Computed values

Crystal	Space group	Method	Remark	Result
half-Heusler HfCoAs	-	r²SCAN	-	phonon cut-off frequency ν$_{max}$ 300 cm^-1; frequency of the highest longitudinal optical (LO) mode at the Γ point 300 cm^-1; DOS-weighted average phonon frequency ω$_{av}$ 190 cm^-1; equivalent Debye temperature for the first phonon frequency moment 365 K; largest phonon band gap 20 cm^-1; zero-point vibrational energy 35.3 meV atom⁻¹
Na$_6$Be$_8$O$_{11}$	#2	r²SCAN	-	phonon cut-off frequency ν$_{max}$ 1161 cm^-1; frequency of the highest longitudinal optical (LO) mode at the Γ point 1161 cm^-1; DOS-weighted average phonon frequency ω$_{av}$ 476 cm^-1; equivalent Debye temperature for the first phonon frequency moment 912 K; largest phonon band gap 10 cm^-1; zero-point vibrational energy 88.5 meV atom⁻¹
YVSe$_4$	#2	r2SCAN+rVV10	-	phonon cut-off frequency ν$_{max}$ 425 cm^-1; frequency of the highest longitudinal optical (LO) mode at the Γ point 425 cm^-1; DOS-weighted average phonon frequency ω$_{av}$ 164 cm^-1; equivalent Debye temperature for the first phonon frequency moment 314 K; largest phonon band gap 112 cm^-1; zero-point vibrational energy 30.5 meV atom⁻¹
TlNbF6	Fm-3m	r²SCAN	has imaginary modes	phonon cut-off frequency ν$_{max}$ 675 cm^-1; frequency of the highest longitudinal optical (LO) mode at the Γ point 674 cm^-1
SmZrF$_7$	#14	r²SCAN	-	phonon cut-off frequency ν$_{max}$ 634 cm^-1; frequency of the highest longitudinal optical (LO) mode at the Γ point 634 cm^-1; DOS-weighted average phonon frequency ω$_{av}$ 258 cm^-1; equivalent Debye temperature for the first phonon frequency moment 496 K; largest phonon band gap 98 cm^-1; zero-point vibrational energy 48.0 meV atom⁻¹
Ho2NiB4O10	P21/c	r2SCAN+U	-	phonon cut-off frequency ν$_{max}$ 1322 cm^-1; frequency of the highest longitudinal optical (LO) mode at the Γ point 1308 cm^-1; DOS-weighted average phonon frequency ω$_{av}$ 555 cm^-1; equivalent Debye temperature for the first phonon frequency moment 1065 K; largest phonon band gap 34 cm^-1; zero-point vibrational energy 103.3 meV atom⁻¹
BiCr$_2$TiO$_8$	#65	r2SCAN+U	has imaginary modes; may be too low, without LO-TO splitting	phonon cut-off frequency ν$_{max}$ 747 cm^-1
Ba$_5$Tm$_8$Zn$_4$O$_{21}$	#87	r²SCAN	-	phonon cut-off frequency ν$_{max}$ 620 cm^-1; frequency of the highest longitudinal optical (LO) mode at the Γ point 614 cm^-1; DOS-weighted average phonon frequency ω$_{av}$ 276 cm^-1; equivalent Debye temperature for the first phonon frequency moment 529 K; largest phonon band gap 0 cm^-1; zero-point vibrational energy 51.3 meV atom⁻¹